Computed values

formula, symmetry, method, remark, magnetization M [μ_B/atom]
Co2ZnGa, I4/mmm, r2SCAN, -, 0.00
L10 AuCu, "P4/mmm, No. 123", r2SCAN, -, 0.00
MgTeO4, "P2_1/c, No. 14", HSE06, -, 0.00
Ge2SiP3, "C2/m, No. 12", r2SCAN+D4, -, 0.00
HfSc4N4, "I4/m, No. 87", r2SCAN, -, 0.00
Pd3La2Si, "R-3m, No. 166", r2SCAN, -, 0.00
Pt3ZnO6, "Cmmm, No. 65", r2SCAN, -, 0.00
Zn2IrSc3, "Cmmm, No. 65", r2SCAN, -, 0.00
SiAs4Te7, "P-3m1, No. 164", r2SCAN+D4, -, 0.00
SrAu5Zn, I-4m2, r2SCAN, -, 0.00
Ga6CoDy2, "Fm-3m, No. 225", r2SCAN, 4f moments left out, 0.00
CaAs2O6, "P-31m, No. 162", PBE0, -, 0.00
IrKSe2, "P-3m1, No. 164", r2SCAN, -, 0.00
Hf5C4O, "C2/m, No. 12", r2SCAN, -, 0.00
Y2CF2, P-3m1, r2SCAN, -, 0.00
Be3N2, Ia-3, r2SCAN+rVV10, -, 0.00
CuLaBaTe3, "Pnma, No. 62", HSEsol, -, 0.00
InCu2Se3, "Cc, No. 9", HSE06+D3, -, 0.00
In2MgO4, "P4_122, No. 91", r2SCAN, -, 0.00
Mg(IO3)2·H2O, "P2_1/c, No. 14", r2SCAN0, -, 0.00
LiAg2Cd, Pmmn, r2SCAN, -, 0.00
Cu2YSi2, "I4/mmm, No. 139", r2SCAN, -, 0.00
IrLa2O6, "P2_1/c, No. 14", r2SCAN, -, 0.00
Li2Sr2Ge3, Cmcm, PBEsol, -, 0.00